PET-MAD-S 1.6 (machine-learned potential) run on La2BiTe (I41/amd) finished: bulk modulus = 48 GPa
MACE-MPA-0 (machine-learned potential) run on Ti5TaCo4 (P4/mmm) finished: bulk modulus = 161 GPa
PBEsol+D3(BJ) run on Ga4AlSb5 (I-4), point defect V_Sb^{×} (next to 4 Ga), 30-site supercell finished: calculated largest spacing between adjacent energy levels near the Fermi level = 0.265 eV, calculated E_gap (HOMO-LUMO) = 0.000 eV; vs experimental value: Al0.2Ga0.8Sb (alloy, F-43m): band gap = 0.94 eV (300 K, cast ingot, p-type 8.6e17 to 2.8e18 cm-3, optical)
r2SCAN+SOC run on Rh3Sn7 (Im-3m), point defect V_Rh^{×}, supercell size: 40 atoms, chemical potential limit: Sn-rich (remark: doubtful: it includes the strain energy of another functional's geometry) finished: defect formation enthalpy ΔH_f = 1.38 eV
DFT-HSE06 run on rock salt NbC (Fm-3m), point defect P_C, 1 out of 27 (remark: doubtful) finished: substitution energy E_sub = 1.41 eV
DFT-r2SCAN run on BaOsF6 (R-3), (11-20) face, 11.2 Å thin film finished: mean nearest-neighbour (NN) spacing = 2.043 Å, extent of the slab's atomic coordinates along the surface normal = 10.23 Å, min. internuclear distance = 1.888 Å
DFT-HSE06 run on BaRhGe3 (I4mm) finished: calculated bandgap = 0.00 eV
DFT-r2SCAN run on Sc2Pd2Pb (P4/mbm) finished: atomic volume = 19.5 Å^3/atom